DFT results

Compound  Symmetry  Case  Functional  Remark  Result
perovskite SrHfO3 with 2 Y for Hf and 1 O vacancy in 8 formula units  -  lowest arrangement found, stress-free, space group Pm  r2SCAN+rVV10  not checked against measurements  maximum atomic displacement of O relative to its ideal position 0.73 Å
monoclinic Ga1 In1 O4 Zn1  P2/m  Hf-O pair (Hf<sub>In</sub>–O<sub>i</sub>), Ga and Zn ordered in rows, charge +1, C1 but nearly Cs symmetry, atom: the defect's O, with 1 O, 1 Ga and 1 Hf as neighbours  r2SCAN  -  on-site force constant along the stiffest axis (all other atoms fixed) 30.0 eV/Å²; on-site force constant along the intermediate principal axis (all other atoms fixed) 14.5 eV/Å²; on-site IFC (softest axis, other atoms fixed) 2.74 eV/Å²
adsorbate-free Ag(111) surface  -  ordered monolayer of the thiol C12H10S (R-SH → RS* + ½ H2, R = biphenyl-4-yl), coverage 4.63 molecules nm⁻², 2 per surface cell  BEEF-vdW on rev-vdW-DF2 geometries  this kind of calculation missed its lab check; without the metal adatoms that real thiolates bind; such changes were mostly too negative  work function shift ΔΦ on coating -0.47 eV
RhSi  Pnma  randomly placed Si vacancies, 6.0 per 100 lattice sites, or 12% of the Si sites  PBEsol  a cell changed shape, which a film might not allow  N(E<sub>F</sub>) 0.38 states/(eV atom)
solid Rh(C5H6ClO2)3 (C5H6ClO2 has SMILES CC(=O)C(Cl)=C(C)[O-])  -  molecular crystal, space group C2/c, 2 formula units per primitive cell, hypothetical packing copied from the Fe analogue  rev-vdW-DF2  -  density ρ 1.835 g/cm3; length of the crystallographic unique axis 9.324 Å
the gas-phase reaction AlH2F → AlHF + H  -  -  PBE0-D3(BJ)  not checked against measurements  bond-breaking enthalpy at 298 K 332.9 kJ mol⁻¹; reaction entropy change at 298 K, 1 bar 120 J/(mol K)
H<sub>2</sub>O<sub>2</sub> on the fully Si–H terminated Si(111) surface  -  associative (non-dissociative) adsorption at 0.87 nm⁻²  r2SCAN+rVV10  at best metastable, as a reacted form is lower in r2SCAN+rVV10  energy cost of deforming the surface to its adsorbed geometry 0.02 eV; E(adsorbate in adsorbed geometry) − E(relaxed free adsorbate) 0.00 eV; interaction term of the adsorption energy, with adsorbate and surface in their deformed geometries -0.22 eV; non-local dispersion part of the adsorption energy -0.11 eV; change in zero-point vibrational energy on adsorption 0.03 eV; maximum harmonic frequency of the adsorbate 3729 cm⁻¹
free-standing (010) slab of polar orthorhombic (Pca21) HfO<sub>2</sub> with 12 cation layers  -  polar along c, both faces bare  r2SCAN+rVV10  this method missed its lab check  cation layer 1–2 spacing change vs. bulk (layer 1 at surface, avg. of both sides) -3.4 %; cation layer 2–3 spacing change vs. bulk (layer 1 at surface, avg. of both sides) 0.2 %; cation layer 3–4 spacing change vs. bulk (layer 1 at surface, avg. of both sides) -0.3 %; cation layer 4–5 spacing change vs. bulk (layer 1 at surface, avg. of both sides) 0.0 %; cation layer 5–6 spacing change vs. bulk (layer 1 at surface, avg. of both sides) 0.0 %; cation layer 6–7 spacing change vs. bulk (layer 1 at surface, avg. of both sides) 0.0 %